Simulation summary

Cs2AgHgCl6 (space group I4/mmm) was studied in r2SCAN+rVV10, where its computed Eg (direct) equals 0.33 eV.

Within HSE06 hybrid DFT, Ba3Rh(CN)3 (space group P63/m) is found to have a computed Eg (direct) of 1.54 eV.